Simulation summary

gas-phase reaction Cu(OH) → Cu + OH by ωB97M-V//PBE0-D3(BJ) (remark: not checked against measurements) -> BDE_298 312.6 kJ mol⁻¹, reaction free energy at 298 K and 1 bar 281 kJ mol⁻¹, reaction free energy at 500 K and 1 bar 259 kJ mol⁻¹, reaction free energy at 700 K and 1 bar 237 kJ mol⁻¹
the gas-phase dissociative electron attachment e⁻ + Rh(MeCp)(cod) → Rh(MeCp)⁻ + cod, cod: 1,5-cyclooctadiene by B2GP-PLYP-D3(BJ)//ωB97X-D3(BJ) (remark: not checked against measurements) -> thermodynamic energy threshold E$_{thr}$ at 0 K 3.66 eV
Hf(NEtMe)4 adsorbed on hydroxylated monoclinic ZrO2(-111), with 4.5 bridging OH per nm², coverage 0.75 per nm², reacted: HfC12H33N4 (with H from the surface, on O and Zr) by HSE06-D3//r²SCAN+rVV10 (remark: not checked against measurements; other products may be lower) -> energy change on reactive adsorption of the gas-phase molecule (negative if exothermic) -2.91 eV
the gas-phase dissociation IrCl2Br → IrCl2 + Br by r²SCAN-D4//ωB97X-D3(BJ) (remark: not checked against measurements) -> bond dissociation energy at 0 K 2.29 eV